r2SCAN+rVV10 run on monolayer arsenene/TiN(100) interface finished: work per unit area to rigidly separate the interface = 0.855 J/m², equilibrium interlayer distance d_eq = 2.804 Å, contact work function = 2.870 eV, VL shift on addition of the two-dimensional layer = 0.946 eV
r2SCAN+rVV10 run on monolayer MoS₂/PdBi₂ interface finished: work per unit area to rigidly separate the interface = 0.375 J/m², equilibrium interlayer distance d_eq = 3.395 Å, contact work function = 3.806 eV, VL shift on addition of the two-dimensional layer = 0.672 eV
r2SCAN+rVV10 run on monolayer ZrSe₂/Sn(100) interface finished: work per unit area to rigidly separate the interface = 0.443 J/m², equilibrium interlayer distance d_eq = 3.136 Å, contact work function = 4.228 eV, VL shift on addition of the two-dimensional layer = 0.911 eV
r2SCAN+rVV10 run on monolayer PtS2 on As(01-12) finished: work per unit area to rigidly separate the interface = 0.350 J/m², equilibrium interlayer distance d_eq = 3.188 Å, contact work function = 4.525 eV, VL shift on addition of the two-dimensional layer = 0.370 eV